Simulation summary

| Compound | Case | Theory | Remark | Result |
|---|---|---|---|---|
| clean monoclinic HfO$_2$(001) slab | Si atom (in C3H9Si; bonded to 3 C, and to O of the surface) of reacted SiHMe3 (split into C3H9Si (on Hf and O) and H (on Hf)), coverage 0.95 × 10¹⁴ cm⁻² | HSE06 ΔSCF on r²SCAN+rVV10 geometries | not checked against measurements; the surface is metastable, as it has a lower form; other products may be lower | core-level Si 2p3/2 binding-energy shift (relative to Si bonded to H and 3 C in gaseous SiHMe3) 0.61 eV |
| 2×1 dimer-reconstructed diamond(100) surface, one H per dimer atom | etch step (*C)CH3 + H(g) → *C• + CH4(g) (H• breaking the last C-C back bond; once the site has reacted with 2 H2), lateral cell area of 1.01 nm² | HSE06-D3(BJ)//r²SCAN+rVV10 | not checked against measurements | adsorption energy before reaction (negative if bound) -0.02 eV; reaction energy (from the separated reactants to the separated products) -3.74 eV; reaction energy (from the separated reactants to the adsorbed products, before desorption) -3.90 eV; desorption energy of the gaseous product 0.16 eV |